compound  symmetry  system  expt.  theory  remark  result
Ni₂NbMg  P4/mmm, no. 123  -  -  r2SCAN-L  doubtful  density of states within about 0.2 eV of the Fermi level 0.631 states/eV per atom; mean Fermi velocity 3.677 10⁵ m/s
ZnBeTe₂  I4̄2d, no. 122  -  -  DFT (r2SCAN)  -  density 5.382 g/cm³; mean distance to the nearest neighbour 2.505 Å; lattice constant a 5.899 Å; lattice constant c 11.69 Å; mean distance from the Be site to its 4 nearest neighbours 2.461 Å
Sc₄As₃S  Cmmm, no. 65  in the unit cell of Sc₄As₃Se  -  DFT (LDA)  -  density of states within about 0.2 eV of the Fermi level 0.262 states/eV per atom
Cu₂BaS₂  I4₁/amd, no. 141  ε_biax = -1% in the (001) plane  unstrained Cu2BaS2 (α, Pnma): band gap = 2.3 eV  hybrid DFT (HSE06)  -  calculated band gap 2.70 eV
Ni₂CuSc₃  P4/mmm, no. 123  -  -  rev-vdW-DF2  -  formation energy -0.46 eV per atom
SrBa  Cmmm, no. 65  -  -  MACE-MPA-0 (machine-learned potential)  -  volume 58.3 Å³ per atom
ScIn4N5  I-4m2  -  -  MACE-MPA-0 (machine-learned potential)  -  bulk modulus 110 GPa
HfSn₂GeN₄  Cm, no. 8  -  -  rev-vdW-DF2  -  calculated smallest direct gap 1.693 eV
PSF₃  Pmn2₁, no. 31  P = 0.5 GPa  -  PET-MAD-S 1.6+D3(BJ) (machine-learned potential)  without LO-TO splitting  highest zone-center phonon 945 cm⁻¹
Sn₄TiHf  I422, no. 97  -  -  PET-OMat-S (machine-learned potential)  -  volume 24.1 Å³ per atom
Al₄Re₃MnY₂C₂  Fmmm, no. 69  -  -  vdW-DF-cx  doubtful: it includes the strain energy of another functional's geometry  formation energy -0.28 eV per atom
B₅P₃Sb₂  R3m, no. 160  ε_biax = +1% in the (0001) plane  -  HSEsol  -  calculated smallest direct gap 1.733 eV
Ga₆HfZr  P4/mmm, no. 123  -  -  DFT (LDA)  -  volume 16.2 Å³ per atom
CsBeP  P-6m2  -  -  PET-MAD-S 1.6 (machine-learned potential)  -  elastic constant C44 20.93 GPa; Poisson's ratio (Hill average) 0.198; longitudinal speed of sound in a polycrystal 4.779 km/s; transverse speed of sound in a polycrystal 2.933 km/s; elastic Debye temperature 333.9 K
CrPbInF₆  P3, no. 143  -  -  rVV10  without LO-TO splitting  highest zone-center phonon 487 cm⁻¹
MgHg3Te4  Amm2  on the lattice of CdHg3Te4  -  DFT (r2SCAN)  -  lowest optical phonon at the zone centre (negative if imaginary) 16.97 cm⁻¹
Be₄K₄AsP₃  Imm2, no. 44  -  -  hybrid DFT (HSE06)  -  lowest optical phonon at the zone centre (negative if imaginary) 79.60 cm⁻¹
Co₃ScC  Pm3̄m, no. 221  -  -  DFT (r2SCAN)  -  Poisson's ratio (Hill average) 0.305; longitudinal speed of sound in a polycrystal 7.165 km/s; transverse speed of sound in a polycrystal 3.795 km/s; elastic Debye temperature 571.1 K
CdCa₂SeO₆  R3̄, no. 148  -  -  DFT (LDA)  -  formation energy -2.07 eV per atom
CuFr₅O₂Te  P4/mmm, no. 123  -  -  r2SCAN+D3(BJ)-ATM  -  volume 39.6 Å³ per atom
SnCa₂GeCl₈  P1̄, no. 2  -  -  r2SCAN+rVV10  doubtful  hole mass (harmonic mean over directions) 1.289 m_e
Ti₄BN₃  Pm3̄m, no. 221  -  -  DFT-PBEsol  -  volume 9.7 Å³ per atom
ZnBa₂O₂Br₂  C2/m, no. 12  -  -  r2SCAN+D3(BJ)-ATM  -  formation energy -2.50 eV per atom
Cs₂PoBr₅Cl  I4mm, no. 107  -  -  r2SCAN+rVV10  -  calculated band gap 2.92 eV